DFT results

[r2SCAN ΔSCF on r2SCAN+rVV10 geometries] clean monoclinic HfO2(-111) surface, surface Hf atom (bonded to 6 O and H; 1.4 Å below the adsorbate-free surface's top heavy atom) beside intact adsorbed SiH2(NHtBu)2, at a coverage of 0.76/nm² (remark: its lab check passed, but had no case like this; at best metastable, as a reacted form is lower; less sure for a transition metal in a compound): XPS chemical shift of Hf 4f7/2 from the substrate component = 0.05 eV, Hf 4f7/2 CLS in the initial-state approximation, relative to the substrate peak = 0.03 eV, relaxation contribution to the Hf 4f7/2 chemical shift with respect to the substrate peak = 0.02 eV